Simulation summary

crystal, space group, system, lab value, method, result
(013) CdSnAsP surface, #24, -, -, r²SCAN, surface energy 0.64 J/m^2
CuZn₂AlS₄, #121, "temperature: 300, carriers: electrons, doping: 19", -, phonons at Γ and the response to a field (r2SCAN+rVV10), AMSET input static dielectric constant ε_0 8.2; effective POP energy 43 meV
W (tungsten), -, -, resistivity 5.5 μΩ cm (bulk value), "the Boltzmann equation for a metal (on r2SCAN's electron-phonon coupling, with PBEsol's spin-orbit correction)", "electron mean free path λ at 300 K (r2SCAN, with any SOC correction) 22.0 nm; intrinsic (phonon-limited) resistivity ρ at 300 K 5.21 micro-ohm cm; electrical resistivity of a square nanowire 8 nm wide at 300 K (r2SCAN, with any SOC correction) 19.9 micro-ohm cm; τ_Drude (300 K, r2SCAN, SOC-corrected where applicable) 20.5 fs; ρ_max/ρ_min over directions (r2SCAN, SOC-corrected where applicable) 1.00; r2SCAN electron-phonon resistivity at 300 K in the lowest-resistivity direction, including any SOC correction 5.21 micro-ohm cm"
SrV₂O₆ (strontium metavanadate), #62, -, -, Boltzmann equation in r2SCAN, "off-diagonal share of the lattice thermal conductivity at 300 K from r2SCAN Boltzmann transport 12.76 %; max/min LTC anisotropy at 300 K (DFT-r2SCAN + BTE) 3.75; lattice contribution to the thermal conductivity along the least conducting axis at 300 K, calculated by solving the BTE with the r²SCAN functional 1.75 W m⁻¹ K⁻¹; r2SCAN Boltzmann-equation mean phonon linewidth relative to frequency at 300 K 2.31 %; average lattice thermal conductivity at 300 K from the Boltzmann transport equation with r2SCAN 3.54 W m⁻¹ K⁻¹"